{"formula": "Cu2AuGaSe2S2", "sg": "Fmm2", "case": "1 + 1 superlattice", "xc": "HSE06", "calculated band gap [eV]": 0.00}
{"formula": "tetragonal YCaSeS", "sg": "P4mm", "case": "superlattice period 2 + 2", "xc": "r²SCAN", "calculated band gap [eV]": 0.00}
{"formula": "tetragonal ordered ScIr2Sn0.5Ge0.5", "sg": "P4/mmm", "case": "superlattice period 1 + 1", "xc": "HSE06", "calculated band gap [eV]": 0.00}
{"formula": "tetragonal IrCoNb2Si2", "sg": "P-4m2", "case": "superlattice period 1 + 1", "xc": "MS-B86bl", "calculated band gap [eV]": 0.48}